Q: What does DFT-r2SCAN give for an In atom (neighbours O at 2.12, 2.14, 2.15 and 2.37 Å; nearest metal Zn at 3.15 Å; 3.22 Å from the defect) with the most spin in its sphere at an O vacancy holding one H (charge 0; as H on metal; the missing O was bonded to 1 In, 1 Ga and 1 Zn; nearest metals Zn at 1.8 Å, In at 2.4 Å, Ga at 2.8 Å, In at 3.2 Å and Zn at 3.4 Å) in a-InGaZnO4 at a low density of 5.53 g/cm³ (remark: a learned potential made the glass; it may ionize in a larger cell; this form is never the stable one in HSE06)?
A: The net s spin on the atom (in its PAW sphere) is 0.175 electrons, the net p spin on the atom (in its PAW sphere) is 0.076 electrons and the net d spin on the atom (in its PAW sphere) is 0.002 electrons.

Q: What does HSE06 on r²SCAN geometries give for an In atom (neighbours O at 2.11, 2.12, 2.14 and 2.16 Å; nearest metal Zn at 2.84 Å; 1.92 Å from the defect) with the most spin in its sphere at an O vacancy (charge +1; the missing O was bonded to 3 In and 1 Zn; nearest metals In at 1.9 Å, Zn at 2.2 Å, In at 2.3 Å, In at 2.4 Å and Ga at 3.3 Å) in In-Ga-Zn oxide (amorphous, 2:1:1 metal atomic ratio) (remark: a learned potential made the glass; this form is never the stable one in HSE06)?
A: The net s spin on the atom (in its PAW sphere) is 0.106 electrons, the net p spin on the atom (in its PAW sphere) is 0.071 electrons and the net d spin on the atom (in its PAW sphere) is 0.010 electrons.

Task: estimate the DFT-r2SCAN result for an O atom (neighbours Ga at 1.83 Å (which has 4 O), Ga at 1.87 Å (4 O), Ga at 1.90 Å (4 O); 2.7 Å from the defect) at interstitial H (charge 0; as a hydroxyl; nearest metals Ga at 2.1 Å, Ga at 2.5 Å, Ga at 2.6 Å, Ga at 3.0 Å and Ga at 3.0 Å) in amorphous-phase Ga2O3 (remark: a learned potential made the glass; it may ionize in a larger cell; this form is never the stable one in HSE06).
Answer: net s spin on the atom (in its PAW sphere) 0.011 electrons and net p spin on the atom (in its PAW sphere) 0.045 electrons

Task: estimate the DFT-r2SCAN result for a Ga atom (neighbours O at 1.80, 1.84 and 1.86 Å; nearest metal Zn at 2.84 Å; 2.02 Å from the defect) with the most spin in its sphere at an O vacancy (charge +1; the missing O was bonded to 2 Ga and 2 Zn; nearest metals Zn at 1.9 Å, Ga at 2.0 Å, Ga at 2.5 Å, Zn at 2.6 Å and Zn at 3.1 Å) in a-GaZnO (Ga:Zn = 1:1) (remark: a learned potential made the glass; this form is never the stable one in HSE06).
Answer: net s spin on the atom (in its PAW sphere) 0.043 electrons, net p spin on the atom (in its PAW sphere) 0.069 electrons and net d spin on the atom (in its PAW sphere) 0.016 electrons

Task: estimate the HSE06 on r²SCAN geometries result for an In atom (neighbours O at 2.11, 2.12, 2.13, 2.16 and 2.21 Å; nearest metal Zn at 3.06 Å; 3.95 Å from the defect) at an O vacancy (charge +1; the missing O was bonded to 1 In and 2 Zn; nearest metals Zn at 1.7 Å, Zn at 2.2 Å, In at 2.2 Å, Zn at 2.8 Å and In at 3.2 Å) in In-Ga-Zn oxide (amorphous, 1:1:2 metal atomic ratio) (remark: a learned potential made the glass; it may ionize in a larger cell; this form is never the stable one in HSE06).
Answer: net s spin on the atom (in its PAW sphere) 0.004 electrons, net p spin on the atom (in its PAW sphere) 0.000 electrons and net d spin on the atom (in its PAW sphere) 0.000 electrons

Q: What does HSE06 on r²SCAN geometries give for an O atom (neighbours Zn at 1.90 Å (which has 4 O), Zn at 2.06 Å (4 O), In at 2.23 Å (6 O), Zn at 2.26 Å (4 O); H at 2.28 Å; 2.28 Å from the defect) with the most spin in its sphere at interstitial H (charge 0; as H on metal; nearest metals Zn at 1.7 Å, Zn at 1.8 Å, In at 2.8 Å, Zn at 2.9 Å and Zn at 3.3 Å) in amorphous In-Zn oxide (In:Zn = 1:2) (remark: a learned potential made the glass; the structure isn't a minimum in HSE06; this form is never the stable one in HSE06)?
A: The net s spin on the atom (in its PAW sphere) is 0.009 electrons and the net p spin on the atom (in its PAW sphere) is 0.282 electrons.

Task: estimate the LAK on r²SCAN geometries result for an O atom (neighbours Zn at 1.97 Å (which has 4 O), Zn at 2.03 Å (4 O), In at 2.19 Å (5 O), In at 2.39 Å (6 O); H at 2.18 Å; 2.18 Å from the defect) at interstitial H (charge 0; as H on metal; nearest metals Zn at 1.7 Å, Zn at 1.9 Å, In at 2.1 Å, In at 2.7 Å and Zn at 3.1 Å) in amorphous In-Zn oxide (In:Zn = 1:3) (remark: a learned potential made the glass; the structure isn't a minimum in HSE06; this form is never the stable one in HSE06).
Answer: net s spin on the atom (in its PAW sphere) 0.005 electrons and net p spin on the atom (in its PAW sphere) 0.126 electrons

Q: What does DFT-r2SCAN give for a Ga atom (neighbours O at 1.85, 1.86, 1.91 and 1.94 Å; H at 1.95 Å; nearest metal In at 2.99 Å; 1.92 Å from the defect) at an O vacancy holding one H (charge 0; as H on metal; the missing O was bonded to 2 Ga and 1 Zn; nearest metals Ga at 1.9 Å, Zn at 1.9 Å, Ga at 2.5 Å, Ga at 3.2 Å and In at 3.4 Å) in In-Ga-Zn oxide (amorphous, 1:3:2 metal atomic ratio) (remark: a learned potential made the glass; this form is never the stable one in HSE06)?
A: The net s spin on the atom (in its PAW sphere) is 0.004 electrons, the net p spin on the atom (in its PAW sphere) is 0.005 electrons and the net d spin on the atom (in its PAW sphere) is 0.002 electrons.

Task: estimate the HSE06 on r²SCAN geometries result for an O atom (neighbours Ga at 1.79 Å (which has 3 O), Zn at 1.91 Å (4 O), Zn at 1.94 Å (4 O); 3.23 Å from the defect) at an O vacancy (charge +1; the missing O was bonded to 1 Ga and 2 Zn; nearest metals Ga at 1.6 Å, Zn at 1.7 Å, Zn at 2.6 Å, Ga at 3.0 Å and Zn at 3.7 Å) in In-Ga-Zn oxide (amorphous, 1:3:6 metal atomic ratio) (remark: a learned potential made the glass; this form is never the stable one in HSE06).
Answer: net s spin on the atom (in its PAW sphere) 0.003 electrons and net p spin on the atom (in its PAW sphere) 0.062 electrons

Q: What does DFT-r2SCAN give for an In atom (neighbours O at 2.06, 2.10, 2.11, 2.12 and 2.17 Å; nearest metal Zn at 3.05 Å; 4.15 Å from the defect) at an O vacancy holding two H (charge +1; as two H on metals; the missing O was bonded to 3 In and 1 Zn; nearest metals In at 2.2 Å, In at 2.2 Å, In at 2.5 Å, Zn at 2.6 Å and In at 3.3 Å) in a-InZnO (In:Zn = 2:1) (remark: a learned potential made the glass; the structure isn't a minimum in HSE06; this form is never the stable one in HSE06)?
A: The net s spin on the atom (in its PAW sphere) is -0.002 electrons, the net p spin on the atom (in its PAW sphere) is -0.001 electrons and the net d spin on the atom (in its PAW sphere) is 0.002 electrons.

Q: What does DFT-r2SCAN give for a Zn atom (neighbours O at 1.95, 1.96 and 1.99 Å; nearest metal Zn at 2.86 Å; 1.92 Å from the defect) at an O vacancy (charge +1; the missing O was bonded to 1 Ga and 3 Zn; nearest metals Ga at 1.7 Å, Zn at 1.9 Å, Zn at 2.2 Å, Zn at 2.7 Å and Zn at 3.3 Å) in a-GaZnO (Ga:Zn = 1:5) (remark: a learned potential made the glass; the structure isn't a minimum in HSE06; this form is never the stable one in HSE06)?
A: The net s spin on the atom (in its PAW sphere) is 0.038 electrons, the net p spin on the atom (in its PAW sphere) is 0.044 electrons and the net d spin on the atom (in its PAW sphere) is 0.008 electrons.

Q: What does LAK on r²SCAN geometries give for a Ga atom (neighbours O at 1.81, 1.81 and 1.85 Å; H at 1.71 Å; nearest metal Ga at 3.09 Å; 1.71 Å from the defect) at interstitial H (charge 0; as H on metal; nearest metals Ga at 1.7 Å, Ga at 2.7 Å, In at 2.9 Å, Ga at 3.0 Å and Ga at 3.1 Å) in In-Ga-Zn oxide (amorphous, 1:2:1 metal atomic ratio) (remark: a learned potential made the glass; this form is never the stable one in HSE06)?
A: The net s spin on the atom (in its PAW sphere) is -0.013 electrons, the net p spin on the atom (in its PAW sphere) is 0.035 electrons and the net d spin on the atom (in its PAW sphere) is 0.033 electrons.

Task: estimate the DFT-r2SCAN result for an O atom (neighbours Ga at 1.88 Å (which has 4 O), Ga at 1.93 Å (5 O), Zn at 1.97 Å (3 O); 3.16 Å from the defect) at an O vacancy (charge +1; the missing O was bonded to 4 Zn; nearest metals Zn at 1.7 Å, Zn at 1.7 Å, Zn at 2.2 Å, Zn at 3.2 Å and Zn at 3.3 Å) in a-GaZnO (Ga:Zn = 1:2) (remark: a learned potential made the glass; the structure isn't a minimum in HSE06; this form is never the stable one in HSE06).
Answer: net s spin on the atom (in its PAW sphere) 0.005 electrons and net p spin on the atom (in its PAW sphere) 0.038 electrons

Q: What does LAK on r²SCAN geometries give for an In atom (neighbours O at 2.05, 2.08, 2.11, 2.19 and 2.27 Å; nearest metal Ga at 2.92 Å; 3.87 Å from the defect) at an O vacancy (charge +1; the missing O was bonded to 3 Ga; nearest metals Ga at 1.8 Å, Ga at 2.0 Å, Ga at 2.2 Å, Ga at 3.1 Å and Zn at 3.1 Å) in amorphous In-Ga-Zn oxide (In:Ga:Zn = 1:4:1) (remark: a learned potential made the glass; it may ionize in a larger cell; this form is never the stable one in HSE06)?
A: The net s spin on the atom (in its PAW sphere) is 0.006 electrons, the net p spin on the atom (in its PAW sphere) is 0.001 electrons and the net d spin on the atom (in its PAW sphere) is 0.000 electrons.

Task: estimate the DFT-r2SCAN result for an H atom (neighbours Zn at 1.93 Å (which has 4 O), Ga at 2.16 Å (4 O); nearest O at 2.29 and 2.40 Å) with the most spin in its sphere at interstitial H (charge 0; as H on metal; nearest metals Zn at 1.9 Å, Ga at 2.2 Å, Ga at 2.8 Å, Ga at 2.9 Å and Ga at 3.0 Å) in amorphous Ga-Zn oxide (Ga:Zn = 5:1) (remark: a learned potential made the glass; this form is never the stable one in HSE06).
Answer: net s spin on the atom (in its PAW sphere) 0.305 electrons

Task: estimate the DFT-r2SCAN result for an In atom (neighbours O at 2.05, 2.13, 2.13, 2.28 and 2.28 Å; nearest metal In at 3.21 Å; 5.41 Å from the defect) at an O vacancy (charge +1; the missing O was bonded to 3 In; nearest metals In at 1.9 Å, In at 2.0 Å, In at 2.9 Å, In at 3.6 Å and In at 3.7 Å) in amorphous-phase In2O3 (remark: a learned potential made the glass; it may ionize in a larger cell; this form is never the stable one in HSE06).
Answer: net s spin on the atom (in its PAW sphere) 0.003 electrons, net p spin on the atom (in its PAW sphere) 0.001 electrons and net d spin on the atom (in its PAW sphere) 0.000 electrons